Calculated properties

At the DFT-LDA level, a neutral native As interstitial in Ti4As3 in I-43d (simulation box of 28 atoms) shows a near-Fermi-level density of states (DOS, window half-width ≈ 0.4 eV) of 0.774 states/eV per atom.

At the HSE level, a neutral Pd vacancy (next to 4 Nb and 8 Pd) in NbPd6Cu in P4/mmm (simulation box of 32 atoms) shows a near-Fermi-level density of states (DOS, window half-width ≈ 0.4 eV) of 0.451 states/eV per atom.

According to HSE, a neutral Ta-on-Ru antisite in TaRu2Pt in P4/mmm (32-atom cell) has a near-Fermi-level density of states (DOS, window half-width ≈ 0.4 eV) of 0.458 states/eV per atom.

According to r2SCAN+D3(BJ)-ATM, Li on the Ti site in C54-titanium disilicide (25% Li doping) has a near-Fermi-level density of states (DOS, window half-width ≈ 0.4 eV) of 0.352 states/eV per atom.

At the vdW-DF2 level, ZrNbMo in Imma shows a near-Fermi-level density of states (DOS, window half-width ≈ 0.4 eV) of 1.077 states/eV per atom.

At the r2SCAN+rVV10 level, Al on the Ga site in Y4GaTeSe2 in P2/m (1/4 substitution) shows a near-Fermi-level density of states (DOS, window half-width ≈ 0.4 eV) of 0.358 states/eV per atom.

At the r²SCAN level, Au on the Ag site in Mg13Ag2 in P-1 (1/6 substitution) shows a near-Fermi-level density of states (DOS, window half-width ≈ 0.4 eV) of 0.319 states/eV per atom.

According to GGA-PBEsol, Pt9Zn2Sn in P4/mmm has a near-Fermi-level density of states (DOS, window half-width ≈ 0.4 eV) of 0.691 states/eV per atom.